First-principles data

Compound & Symmetry & Theory & Result \\
\hline
Ge$_{2}$MnNi$_{2}$Y & P$\bar{3}$m1, no. 164 & DFT (r2SCAN) & stabilisation energy of spiral magnetic order with respect to the lowest-energy collinear order 0.0 meV per magnetic atom; magnitude of the spin-spiral wave vector q 0 ° per nm; canting angle from collinear alignment of the spin spiral's closest spins that rotate relative to each other 0.00 degrees \\
IrO$_{5}$Sr$_{2}$ & Pnma, no. 62 & DFT (r2SCAN) & stabilisation energy of spiral magnetic order with respect to the lowest-energy collinear order 2.3 meV per magnetic atom; magnitude of the spin-spiral wave vector q 177 ° per nm; spin-spiral wavelength λ 20 Å; canting angle from collinear alignment of the spin spiral's closest spins that rotate relative to each other 49 degrees \\
MgO$_{2}$V & R$\bar{3}$m, no. 166 & r2SCAN+U & stabilisation energy of spiral magnetic order with respect to the lowest-energy collinear order 8.9 meV per magnetic atom; magnitude of the spin-spiral wave vector q 401 ° per nm; spin-spiral wavelength λ 9 Å; canting angle from collinear alignment of the spin spiral's closest spins that rotate relative to each other 60 degrees \\
CuPd$_{2}$Rb$_{2}$S$_{4}$ & C2/m, no. 12 & r2SCAN+rVV10 & stabilisation energy of spiral magnetic order with respect to the lowest-energy collinear order 0.9 meV per magnetic atom; magnitude of the spin-spiral wave vector q 286 ° per nm; spin-spiral wavelength λ 13 Å; canting angle from collinear alignment of the spin spiral's closest spins that rotate relative to each other 73 degrees \\
Fe5Ir7 & Cmmm & DFT (r2SCAN) & stabilisation energy of spiral magnetic order with respect to the lowest-energy collinear order 0.0 meV per magnetic atom; canting angle from collinear alignment of the spin spiral's closest spins that rotate relative to each other 0.00 degrees; magnitude of the spin-spiral wave vector q 0 ° per nm \\
Fe$_{4}$Pt$_{5}$ & I4/mmm, no. 139 & DFT (r2SCAN) & stabilisation energy of spiral magnetic order with respect to the lowest-energy collinear order 0.0 meV per magnetic atom; fractional lowering of the spin-twist energy by competing exchange 55 %; canting angle from collinear alignment of the spin spiral's closest spins that rotate relative to each other 0.00 degrees; magnitude of the spin-spiral wave vector q 0 ° per nm \\
Sr2NiIrO6 & Fm-3m & r2SCAN+U & stabilisation energy of spiral magnetic order with respect to the lowest-energy collinear order 1.7 meV per magnetic atom; magnitude of the spin-spiral wave vector q 239 ° per nm; spin-spiral wavelength λ 15 Å; canting angle from collinear alignment of the spin spiral's closest spins that rotate relative to each other 54 degrees \\
Cu$_{3}$FeO$_{9}$Rh$_{4}$ & P$\bar{6}$m2, no. 187 & r2SCAN+U & stabilisation energy of spiral magnetic order with respect to the lowest-energy collinear order 17.2 meV per magnetic atom; magnitude of the spin-spiral wave vector q 768 ° per nm; spin-spiral wavelength λ 5 Å; canting angle from collinear alignment of the spin spiral's closest spins that rotate relative to each other 60 degrees \\
Fr2BiCu3F11 & Cm & r2SCAN+U & stabilisation energy of spiral magnetic order with respect to the lowest-energy collinear order 0.0 meV per magnetic atom; canting angle from collinear alignment of the spin spiral's closest spins that rotate relative to each other 0.00 degrees; magnitude of the spin-spiral wave vector q 0 ° per nm \\
CoNiO$_{5}$ScZn & P3m1, no. 156 & r2SCAN+U & stabilisation energy of spiral magnetic order with respect to the lowest-energy collinear order 2.7 meV per magnetic atom; magnitude of the spin-spiral wave vector q 741 ° per nm; spin-spiral wavelength λ 5 Å; canting angle from collinear alignment of the spin spiral's closest spins that rotate relative to each other 60 degrees \\
Cu3MgCo8O16 & C222 & r2SCAN+U & stabilisation energy of spiral magnetic order with respect to the lowest-energy collinear order 1.5 meV per magnetic atom; magnitude of the spin-spiral wave vector q 324 ° per nm; spin-spiral wavelength λ 11 Å; canting angle from collinear alignment of the spin spiral's closest spins that rotate relative to each other 62 degrees \\
AlLiMn$_{2}$ & Fm$\bar{3}$m, no. 225 & DFT (r2SCAN) & stabilisation energy of spiral magnetic order with respect to the lowest-energy collinear order 0.0 meV per magnetic atom; magnitude of the spin-spiral wave vector q 0 ° per nm; canting angle from collinear alignment of the spin spiral's closest spins that rotate relative to each other 0.00 degrees; fractional lowering of the spin-twist energy by competing exchange 95 % \\
FeGaNiO$_{5}$Zn & P3m1, no. 156 & r2SCAN+U & stabilisation energy of spiral magnetic order with respect to the lowest-energy collinear order 0.0 meV per magnetic atom; canting angle from collinear alignment of the spin spiral's closest spins that rotate relative to each other 0.00 degrees; magnitude of the spin-spiral wave vector q 0 ° per nm \\
AuFePd$_{2}$ & P4/mmm, no. 123 & DFT (r2SCAN) & stabilisation energy of spiral magnetic order with respect to the lowest-energy collinear order 0.0 meV per magnetic atom; magnitude of the spin-spiral wave vector q 0 ° per nm; canting angle from collinear alignment of the spin spiral's closest spins that rotate relative to each other 0.00 degrees; fractional lowering of the spin-twist energy by competing exchange 50 % \\
InMg$_{2}$O$_{6}$Ru & R3, no. 146 & DFT (r2SCAN) & stabilisation energy of spiral magnetic order with respect to the lowest-energy collinear order 0.8 meV per magnetic atom; magnitude of the spin-spiral wave vector q 247 ° per nm; spin-spiral wavelength λ 15 Å \\
Mo$_{3}$O$_{8}$ & C2/m, no. 12 & r2SCAN+U & stabilisation energy of spiral magnetic order with respect to the lowest-energy collinear order 0.0 meV per magnetic atom; magnitude of the spin-spiral wave vector q 0 ° per nm; canting angle from collinear alignment of the spin spiral's closest spins that rotate relative to each other 0.00 degrees \\
hexagonal FeInO$_{3}$ & - & DFT (r2SCAN) & stabilisation energy of spiral magnetic order with respect to the lowest-energy collinear order 4.6 meV per magnetic atom; magnitude of the spin-spiral wave vector q 268 ° per nm; spin-spiral wavelength λ 13 Å; canting angle from collinear alignment of the spin spiral's closest spins that rotate relative to each other 89 degrees \\
Mg$_{2}$O$_{3}$V & Cm, no. 8 & r2SCAN+U & stabilisation energy of spiral magnetic order with respect to the lowest-energy collinear order 8.5 meV per magnetic atom; magnitude of the spin-spiral wave vector q 320 ° per nm; spin-spiral wavelength λ 11 Å; canting angle from collinear alignment of the spin spiral's closest spins that rotate relative to each other 82 degrees \\
Ruddlesden–Popper Sr3V2O7 & I4/mmm & r2SCAN+U & stabilisation energy of spiral magnetic order with respect to the lowest-energy collinear order 0.0 meV per magnetic atom; fractional lowering of the spin-twist energy by competing exchange 5 %; canting angle from collinear alignment of the spin spiral's closest spins that rotate relative to each other 0.00 degrees; magnitude of the spin-spiral wave vector q 0 ° per nm \\
Mn2CoGe & Imm2 & DFT (r2SCAN) & stabilisation energy of spiral magnetic order with respect to the lowest-energy collinear order 0.0 meV per magnetic atom; magnitude of the spin-spiral wave vector q 0 ° per nm; canting angle from collinear alignment of the spin spiral's closest spins that rotate relative to each other 0.00 degrees; fractional lowering of the spin-twist energy by competing exchange 50 % \\
Mn3Co4Ga5 & P2/m & DFT (r2SCAN) & stabilisation energy of spiral magnetic order with respect to the lowest-energy collinear order 21.7 meV per magnetic atom; magnitude of the spin-spiral wave vector q 297 ° per nm; spin-spiral wavelength λ 12 Å; canting angle from collinear alignment of the spin spiral's closest spins that rotate relative to each other 35 degrees \\
B$_{4}$Co$_{2}$Mn & Immm, no. 71 & DFT (r2SCAN) & stabilisation energy of spiral magnetic order with respect to the lowest-energy collinear order 0.0 meV per magnetic atom; magnitude of the spin-spiral wave vector q 0 ° per nm; canting angle from collinear alignment of the spin spiral's closest spins that rotate relative to each other 0.00 degrees \\
Li$_{6}$MnO$_{4}$ & Pnma, no. 62 & r2SCAN+U & stabilisation energy of spiral magnetic order with respect to the lowest-energy collinear order 4.8 meV per magnetic atom; magnitude of the spin-spiral wave vector q 437 ° per nm; spin-spiral wavelength λ 8 Å; canting angle from collinear alignment of the spin spiral's closest spins that rotate relative to each other 38 degrees \\
monoclinic wolframite-type CuO$_{4}$W & - & r2SCAN+U & stabilisation energy of spiral magnetic order with respect to the lowest-energy collinear order 0.0 meV per magnetic atom; fractional lowering of the spin-twist energy by competing exchange 5 %; canting angle from collinear alignment of the spin spiral's closest spins that rotate relative to each other 0.00 degrees; magnitude of the spin-spiral wave vector q 0 ° per nm \\